First-principles data

Task: estimate the TASK on r2SCAN geometries result for Mo-doped MgZnO₂ (Pmc2₁), 6.25% Mo_Mg, 1.3×10²¹ cm⁻³ (ordered alloy, periodic array of neutral dopants, at the undoped r2SCAN lattice, site symmetry 1, no spin-orbit coupling) (remark: not checked against measurements; another form is close in energy, and other methods may prefer it; its carriers are neither clearly free nor bound).
Answer: Mo d-band center (minority spin, in the conduction band) relative to the valence band maximum 6.80 eV, minimum energy of the minority-spin Mo d band within the conduction band, measured from the valence-band edge 6.24 eV, maximum energy of the minority-spin Mo d level within the conduction band above the VBM 8.10 eV, electron filling of the minority-spin molybdenum d level within the conduction band 0.0 % and Mo-projected weight of the minority-spin Mo d level within the conduction band 55 %